{"compound": "cubic silver(I) oxide", "space_group": "#224", "method": "MACE-MPA-0 (machine-learned potential)", "modulus of rigidity (Hill average) [GPa]": 3.51, "polycrystalline Young's modulus (Hill) [GPa]": 10.33, "C11 [GPa]": 65.06, "C12 [GPa]": 58.58, "C44 [GPa]": 3.70, "VRH Poisson's ratio": 0.472}